Simulation summary

Q: What does HSE06-D3(BJ)//r2SCAN+rVV10 give for the reaction O-AlMe2* + glycol → O-AlMe(OCH2CH2OH)* + CH4 (co-reactant's ligand exchange; following O-H* + AlMe3 → O-AlMe2* + CH4; the grafted Al is bonded to one O and one OH of the surface) on (101)-oriented alpha-cristobalite SiO2 with a silanol number of 4.9 OH/nm2 (all single silanols) (1.63 nm² supercell)?
A: The theoretical thin-slab E_g including surface states prior to reaction is 5.93 eV, the vacuum-referenced highest occupied level of the unreacted slab is -7.30 eV, the E_LUMO of the slab vs. vacuum (before the step) is -1.37 eV, the theoretical band gap of the thin slab at the transition state (surface states included) is 6.68 eV, the theoretical post-reaction bandgap of the thin slab with surface states included and any volatile product desorbed is 6.61 eV and the ε_HOMO of the product slab relative to the vacuum level after removal of any volatile product is -7.66 eV.

Q: What does HSE06-D3(BJ)//r2SCAN+rVV10 give for the etch step (*Si)2(*SiH)SiBr + HBr(g) → (*Si)(*SiH)SiBr2 + *SiH (HBr breaking the Si-Si back bond) on (2×1)-reconstructed Si(100) surface with each dimer atom capped by a single H (1.18 nm² surface cell) (remark: its k-points omit Γ, so the gap may be too wide)?
A: The theoretical E_g of the thin slab before reaction, surface states included is 2.10 eV, the vacuum-aligned HOMO level of the starting slab is -5.71 eV, the energy of the lowest unoccupied state of the initial slab, referenced to vacuum is -3.61 eV, the theoretical E_g (thin slab with surface states, after the step, any gaseous product desorbed) is 2.20 eV, the position of the slab's highest occupied electronic level after the step and loss of any gaseous product (vacuum level set to zero) is -5.90 eV and the lowest unoccupied eigenvalue of the reacted slab, referenced to the vacuum level, with no gas-phase products present is -3.70 eV.

Task: estimate the r2SCAN+rVV10 result for the etch step (*Ge)2(*GeH)Ge• + SF4(g) → (*Ge)2(*GeH)GeF + SF3(g) (the dangling bond taking F from SF4) on Ge(100)-(2×1), with one H on each dimer atom (1.28 nm² cell) (remark: a structure isn't fully relaxed; its k-points omit Γ, so the gap may be too wide).
Answer: theoretical E_g (thin slab with surface states, after the step, any gaseous product desorbed) 1.39 eV

Task: estimate the r2SCAN+rVV10 result for the etch step (*Si)2(*SiCl)GeCl + H(g) → (*Si)(*SiCl)GeHCl + *Si• (H• breaking the Ge-Si back bond, from the Ge side) on chlorine-passivated Si0.5Ge0.5(100)-2×1 surface with a single Cl bonded to every dimer atom (one Ge whose initial neighbour distances are Cl 2.16, Si 2.40, Si 2.41, Si 2.46 Å, with the 2.41 Å bond the one that breaks, in a 1.22 nm² cell) (remark: its k-points omit Γ, so the gap may be too wide; one random arrangement of the alloy).
Answer: theoretical E_g of the thin slab before reaction, surface states included 1.48 eV and theoretical gap between the highest occupied and lowest unoccupied levels of the thin slab with adsorbed products, including surface states 0.80 eV

Task: estimate the HSE06-D3(BJ)//r2SCAN+rVV10 result for the reaction O-H* + PCl3 → O-PCl2* + HCl (first ligand exchange) on (-111) surface of monoclinic HfO2, hydroxylated with 2.3 terminal and 2.3 bridging OH per nm² (1.31 nm² supercell).
Answer: theoretical thin-slab E_g including surface states prior to reaction 5.93 eV, vacuum-referenced highest occupied level of the unreacted slab -7.75 eV, E_LUMO of the slab vs. vacuum (before the step) -1.82 eV, theoretical post-reaction bandgap of the thin slab with surface states included and any volatile product desorbed 5.45 eV, ε_HOMO of the product slab relative to the vacuum level after removal of any volatile product -7.57 eV and vacuum-aligned lowest empty level of the slab after reaction and purge of any gaseous product -2.12 eV